DFT results

compound	space group	functional	conduction-band effective mass [m₀]
trigonal AlMnTlF$_{6}$	P312	r2SCAN+U	1.00
cubic CdRb$_{2}$GeCl$_{6}$	Fm-3m	r2SCAN+rVV10	0.32
monoclinic C$_{21}$H$_{17}$NO	P2$_{1}$	r2SCAN+rVV10	5.30
orthorhombic YLiSiO$_{4}$	Pnma	r²SCAN	0.61
orthorhombic Tb$_{2}$LiRbS$_{4}$	Cmcm	r²SCAN	0.57
monoclinic RuTlH$_{2}$F$_{8}$	C2/m	r2SCAN+rVV10	25.00
monoclinic Co$_{2}$Sr$_{2}$O$_{5}$	Cm	r2SCAN+U	12.00
TlCaBr3	Cmcm	r2SCAN+rVV10	0.51
monoclinic NpSrNa$_{2}$Cl$_{8}$	P2/m	r2SCAN+rVV10	18.00
hexagonal EuSHI	P6$_{3}$mc	r2SCAN+rVV10	0.67
orthorhombic Pt$_{2}$PdCs$_{2}$S$_{4}$	Fmmm	r2SCAN+rVV10	1.50
K3HSe2O8	C2/c	r²SCAN	0.62
monoclinic NdNaSiS$_{4}$	P2$_{1}$/m	r²SCAN	1.10
orthorhombic Al$_{2}$CaSe$_{4}$	Cccm	r2SCAN+rVV10	0.52
tetragonal WFr$_{2}$F$_{6}$	I4/mmm	r2SCAN+U	20.00
Y2CoMnO6	P21/c	r2SCAN+U	2.40
tetragonal TiTlCs$_{2}$OF$_{5}$	I4mm	r²SCAN	47.00
orthorhombic KBa$_{4}$B$_{3}$O$_{9}$	Ama2	r²SCAN	0.59
triclinic CdAgCl$_{6}$	P-1	r2SCAN+rVV10	35.00
orthorhombic CsF·2H$_{2}$O	Pmc2$_{1}$	r2SCAN+rVV10	0.50
tetragonal La$_{5}$NaS$_{8}$	I-4	r²SCAN	0.85
monoclinic C$_{12}$H$_{8}$FeMoN$_{2}$O$_{4}$	P2$_{1}$/m	r2SCAN+rVV10	11.00
tetragonal Au$_{2}$SrTe$_{2}$	I4$_{1}$/amd	r2SCAN+rVV10	0.30
rhombohedral WAc$_{6}$O$_{12}$	R-3	r²SCAN	7.60
monoclinic HfInCuS$_{3}$	P2$_{1}$/m	r²SCAN	0.90
monoclinic CaSrI$_{4}$	P2/m	r2SCAN+rVV10	0.73
monoclinic RhCoRbCl$_{6}$	C2	r2SCAN+U+rVV10	9.80
rhombohedral InAg$_{4}$Y$_{3}$S$_{8}$	R-3m	r2SCAN+rVV10	0.24
monoclinic lanthanum yttriate (LaYO$_{3}$)	C2	r²SCAN	0.69
tetragonal BiCa$_{2}$SrN	P4/mmm	r2SCAN+rVV10	0.19
triclinic Ti$_{4}$NaO$_{8}$	P-1	r2SCAN+U	10.00
monoclinic In$_{2}$Ag$_{2}$SiSe$_{6}$	Cc	r2SCAN+rVV10	0.17